isolated neutral Mn–Ru atom pair, zero of energy at infinitely separated atoms, lowest electronic state obtained; scalar-relativistic LDA (remark: not checked against measurements); two-body interaction energy at 1.2 Å separation 29.56 eV; two-body interaction energy at 1.3 Å separation 14.39 eV; two-body interaction energy at 1.4 Å separation 5.664 eV; two-body interaction energy at 1.5 Å separation 0.756 eV; two-body interaction energy at 1.6 Å separation -1.785 eV; two-body interaction energy at 1.8 Å separation -3.714 eV
an isolated pair of neutral Cs and Bi atoms, lowest electronic state found, relative to the separate atoms; scalar-relativistic LDA (remark: not checked against measurements; lacks spin-orbit coupling, which matters here); two-body interaction energy at 2 Å separation 8.885 eV; two-body interaction energy at 2.2 Å separation 3.600 eV; two-body interaction energy at 2.4 Å separation 1.081 eV; two-body interaction energy at 2.6 Å separation -0.030 eV; two-body interaction energy at 2.8 Å separation -0.671 eV; two-body interaction energy at 3 Å separation -1.112 eV
an isolated pair of neutral N and Se atoms, lowest electronic state found, relative to the separate atoms; scalar-relativistic ωB97M-V (remark: not checked against measurements); two-body interaction energy at 0.4 Å separation 955.6 eV; two-body interaction energy at 0.45 Å separation 683.8 eV; two-body interaction energy at 0.5 Å separation 501.5 eV; two-body interaction energy at 0.6 Å separation 287.3 eV; two-body interaction energy at 0.7 Å separation 174.5 eV; two-body interaction energy at 0.8 Å separation 106.6 eV
isolated neutral Cu–Nb atom pair, zero of energy at infinitely separated atoms, lowest electronic state obtained; scalar-relativistic LDA (remark: not checked against measurements); two-body interaction energy at 0.3 Å separation 7658.4 eV; two-body interaction energy at 0.35 Å separation 5136.3 eV; two-body interaction energy at 0.4 Å separation 3571.4 eV; two-body interaction energy at 0.45 Å separation 2538.8 eV; two-body interaction energy at 0.5 Å separation 1857.6 eV; two-body interaction energy at 0.6 Å separation 1020.4 eV
isolated neutral Ge–Sn atom pair, zero of energy at infinitely separated atoms, lowest electronic state obtained; scalar-relativistic ωB97M-V (remark: not checked against measurements); two-body interaction energy at 0.7 Å separation 765.8 eV; two-body interaction energy at 0.8 Å separation 470.3 eV; two-body interaction energy at 0.9 Å separation 287.0 eV; two-body interaction energy at 1 Å separation 175.3 eV; two-body interaction energy at 1.1 Å separation 108.6 eV; two-body interaction energy at 1.2 Å separation 68.49 eV
isolated neutral V–Re atom pair, zero of energy at infinitely separated atoms, lowest electronic state obtained; scalar-relativistic ωB97M-V (remark: not checked against measurements); two-body interaction energy at 0.3 Å separation 9600.9 eV; two-body interaction energy at 0.35 Å separation 6403.7 eV; two-body interaction energy at 0.4 Å separation 4362.4 eV; two-body interaction energy at 0.45 Å separation 3043.1 eV; two-body interaction energy at 0.5 Å separation 2180.1 eV; two-body interaction energy at 0.6 Å separation 1186.8 eV
an isolated pair of neutral Br and Cs atoms, lowest electronic state found, relative to the separate atoms; scalar-relativistic PBE0 (remark: not checked against measurements); two-body interaction energy at 1.3 Å separation 81.70 eV; two-body interaction energy at 1.4 Å separation 57.18 eV; two-body interaction energy at 1.5 Å separation 39.89 eV; two-body interaction energy at 1.6 Å separation 27.94 eV; two-body interaction energy at 1.8 Å separation 13.16 eV; two-body interaction energy at 2 Å separation 4.945 eV
isolated neutral Xe–Hf atom pair, zero of energy at infinitely separated atoms, lowest electronic state obtained; scalar-relativistic ωB97M-V (remark: not checked against measurements); two-body interaction energy at 0.4 Å separation 8380.0 eV; two-body interaction energy at 0.45 Å separation 5776.7 eV; two-body interaction energy at 0.5 Å separation 4116.6 eV; two-body interaction energy at 0.6 Å separation 2247.3 eV; two-body interaction energy at 0.7 Å separation 1284.6 eV; two-body interaction energy at 0.8 Å separation 763.0 eV
isolated neutral Mo–Hf atom pair, zero of energy at infinitely separated atoms, lowest electronic state obtained; scalar-relativistic ωB97M-V (remark: not checked against measurements; lacks spin-orbit coupling, which matters here); two-body interaction energy at 1.8 Å separation 0.814 eV; two-body interaction energy at 2 Å separation -1.663 eV; two-body interaction energy at 2.2 Å separation -1.861 eV
isolated neutral Ru–In atom pair, zero of energy at infinitely separated atoms, lowest electronic state obtained; scalar-relativistic r2SCAN (remark: not checked against measurements); two-body interaction energy at 0.8 Å separation 593.1 eV; two-body interaction energy at 0.9 Å separation 364.2 eV; two-body interaction energy at 1 Å separation 233.3 eV; two-body interaction energy at 1.1 Å separation 152.3 eV; two-body interaction energy at 1.2 Å separation 99.83 eV; two-body interaction energy at 1.3 Å separation 65.34 eV
an isolated pair of neutral Cl and Ta atoms, lowest electronic state found, relative to the separate atoms; scalar-relativistic Hartree-Fock (remark: not checked against measurements; lacks spin-orbit coupling, which matters here); two-body interaction energy at 1 Å separation 136.9 eV; two-body interaction energy at 1.1 Å separation 88.99 eV; two-body interaction energy at 1.2 Å separation 58.86 eV; two-body interaction energy at 1.3 Å separation 38.14 eV; two-body interaction energy at 1.4 Å separation 24.33 eV; two-body interaction energy at 1.5 Å separation 14.95 eV
an isolated pair of neutral Mn and Cd atoms, lowest electronic state found, relative to the separate atoms; scalar-relativistic LDA (remark: not checked against measurements); two-body interaction energy at 0.3 Å separation 7730.5 eV; two-body interaction energy at 0.35 Å separation 5197.8 eV; two-body interaction energy at 0.4 Å separation 3621.2 eV; two-body interaction energy at 0.45 Å separation 2606.0 eV; two-body interaction energy at 0.5 Å separation 1924.4 eV; two-body interaction energy at 0.6 Å separation 1034.9 eV
an isolated pair of neutral Be and Cl atoms, lowest electronic state found, relative to the separate atoms; scalar-relativistic LDA (remark: not checked against measurements); two-body interaction energy at 0.3 Å separation 765.6 eV; two-body interaction energy at 0.35 Å separation 537.4 eV; two-body interaction energy at 0.4 Å separation 384.9 eV; two-body interaction energy at 0.45 Å separation 281.6 eV; two-body interaction energy at 0.5 Å separation 210.7 eV; two-body interaction energy at 0.6 Å separation 126.8 eV
isolated neutral C–Si atom pair, zero of energy at infinitely separated atoms, lowest electronic state obtained; scalar-relativistic Hartree-Fock (remark: not checked against measurements); two-body interaction energy at 1.3 Å separation 2.849 eV; two-body interaction energy at 1.4 Å separation -0.014 eV; two-body interaction energy at 1.5 Å separation -1.587 eV
isolated neutral Mn–In atom pair, zero of energy at infinitely separated atoms, lowest electronic state obtained; scalar-relativistic Hartree-Fock (remark: not checked against measurements); two-body interaction energy at 0.3 Å separation 7884.5 eV; two-body interaction energy at 0.35 Å separation 5309.4 eV; two-body interaction energy at 0.4 Å separation 3708.7 eV; two-body interaction energy at 0.45 Å separation 2680.3 eV; two-body interaction energy at 0.5 Å separation 1979.4 eV; two-body interaction energy at 0.6 Å separation 1063.8 eV
isolated neutral Cr–Cs atom pair, zero of energy at infinitely separated atoms, lowest electronic state obtained; scalar-relativistic Hartree-Fock (remark: not checked against measurements); two-body interaction energy at 2.2 Å separation 3.510 eV; two-body interaction energy at 2.4 Å separation 2.182 eV; two-body interaction energy at 2.6 Å separation 1.412 eV; two-body interaction energy at 2.8 Å separation 0.920 eV; two-body interaction energy at 3 Å separation 0.585 eV
isolated neutral Na–Sn atom pair, zero of energy at infinitely separated atoms, lowest electronic state obtained; scalar-relativistic CCSD(T) (remark: not checked against measurements); two-body interaction energy at 0.25 Å separation 6110.9 eV; two-body interaction energy at 0.3 Å separation 4037.1 eV; two-body interaction energy at 0.35 Å separation 2818.1 eV; two-body interaction energy at 0.4 Å separation 2015.1 eV; two-body interaction energy at 0.45 Å separation 1453.7 eV; two-body interaction energy at 0.5 Å separation 1066.4 eV
isolated neutral Sr–Sb atom pair, zero of energy at infinitely separated atoms, lowest electronic state obtained; scalar-relativistic r2SCAN (remark: not checked against measurements); two-body interaction energy at 1.3 Å separation 77.74 eV; two-body interaction energy at 1.4 Å separation 53.75 eV; two-body interaction energy at 1.5 Å separation 37.14 eV; two-body interaction energy at 1.6 Å separation 25.68 eV; two-body interaction energy at 1.8 Å separation 12.22 eV; two-body interaction energy at 2 Å separation 5.404 eV
isolated neutral K–Te atom pair, zero of energy at infinitely separated atoms, lowest electronic state obtained; scalar-relativistic PBE0 (remark: not checked against measurements); two-body interaction energy at 0.6 Å separation 1016.2 eV; two-body interaction energy at 0.7 Å separation 606.1 eV; two-body interaction energy at 0.8 Å separation 384.4 eV; two-body interaction energy at 0.9 Å separation 256.3 eV; two-body interaction energy at 1 Å separation 175.5 eV; two-body interaction energy at 1.1 Å separation 121.5 eV
isolated neutral C–Ni atom pair, zero of energy at infinitely separated atoms, lowest electronic state obtained; scalar-relativistic LDA (remark: not checked against measurements); two-body interaction energy at 0.1 Å separation 11820.7 eV; two-body interaction energy at 0.125 Å separation 8214.1 eV; two-body interaction energy at 0.15 Å separation 5958.4 eV; two-body interaction energy at 0.2 Å separation 3384.6 eV; two-body interaction energy at 0.25 Å separation 2076.8 eV; two-body interaction energy at 0.3 Å separation 1361.1 eV
isolated neutral Be–W atom pair, zero of energy at infinitely separated atoms, lowest electronic state obtained; scalar-relativistic Hartree-Fock (remark: not checked against measurements); two-body interaction energy at 0.15 Å separation 8737.4 eV; two-body interaction energy at 0.2 Å separation 4814.1 eV; two-body interaction energy at 0.25 Å separation 2922.0 eV; two-body interaction energy at 0.3 Å separation 1908.1 eV; two-body interaction energy at 0.35 Å separation 1302.8 eV; two-body interaction energy at 0.4 Å separation 912.8 eV
an isolated pair of neutral Br and Ir atoms, lowest electronic state found, relative to the separate atoms; scalar-relativistic ωB97M-V (remark: not checked against measurements); two-body interaction energy at 0.8 Å separation 563.0 eV; two-body interaction energy at 0.9 Å separation 347.2 eV; two-body interaction energy at 1 Å separation 216.5 eV
an isolated pair of neutral Sr and Tl atoms, lowest electronic state found, relative to the separate atoms; scalar-relativistic MP2 (remark: not checked against measurements; lacks spin-orbit coupling, which matters here); two-body interaction energy at 1.8 Å separation 14.30 eV; two-body interaction energy at 2 Å separation 7.301 eV; two-body interaction energy at 2.2 Å separation 3.626 eV; two-body interaction energy at 2.4 Å separation 1.706 eV; two-body interaction energy at 2.6 Å separation 0.758 eV; two-body interaction energy at 2.8 Å separation 0.355 eV
isolated neutral Rh–I atom pair, zero of energy at infinitely separated atoms, lowest electronic state obtained; scalar-relativistic Hartree-Fock (remark: not checked against measurements); two-body interaction energy at 1.4 Å separation 49.86 eV; two-body interaction energy at 1.5 Å separation 32.35 eV; two-body interaction energy at 1.6 Å separation 20.94 eV; two-body interaction energy at 1.8 Å separation 8.405 eV; two-body interaction energy at 2 Å separation 2.596 eV; two-body interaction energy at 2.2 Å separation -0.155 eV